Task: estimate the RPBE result for the •Si≡Si_2O defect in the near-interface region of HfO2/SiO2 on (001)-oriented Si (structural model 2) (0.5 Å into the Si from interface 1, the upper (001) face of Si against SiO2, total charge 0, reaction: Si• + H2O → Si-OH + H) (remark: one path at one site in one model; the released atom ends up bonded, not free; not checked against measurements).
Answer: IS energy referenced to the separated reactants, neutral dangling bond and gas-phase H2O 0.05 eV, relative energy of the transition state (zero: separated neutral dangling bond and H2O gas molecule) 0.47 eV and energy of the reaction-path end point relative to the neutral dangling bond and H2O at infinite separation -1.35 eV

Q: What does RPBE give for a near-interface As-Ga3 dangling bond for HfO2 on GaAs(110) (1.2 Å into the GaAs from interface 2, the lower (110) face of GaAs against HfO2, total charge 0, reaction: As• + H2O → As-OH + H) (remark: one path at one site in one model; the released atom ends up bonded, not free; an end point may not be fully relaxed; the path dips below its start; not checked against measurements)?
A: The IS energy referenced to the separated reactants, neutral dangling bond and gas-phase H2O is 0.30 eV.

Task: estimate the HSE06 hybrid DFT result for a near-interface Ga dangling bond backed by three N, SiO2 on the polar faces of Al0.25Ga0.75N (0.6 Å into the Al0.25Ga0.75N from interface 1, the metal face, (0001), of Al0.25Ga0.75N against SiO2, total charge 0, reaction: Ga• + H2O → Ga-OH + H) (remark: one path at one site in one model; the released atom ends up bonded, not free; not checked against measurements).
Answer: IS energy referenced to the separated reactants, neutral dangling bond and gas-phase H2O -2.06 eV and relative energy of the transition state (zero: separated neutral dangling bond and H2O gas molecule) -0.21 eV